| Crystal | Space group | Case | Theory | Frequency of the lowest Γ-point optical mode (negative values denote imaginary frequencies) [cm^-1] | Relative permittivity ε_r (electronic contribution, averaged over directions) | Direction-averaged n(0) |
|---|---|---|---|---|---|---|
| Sr3Al2As4 | C2/c | pressurized to 1.5 GPa | r2SCAN | 59.64 | 8.032 | 2.834 |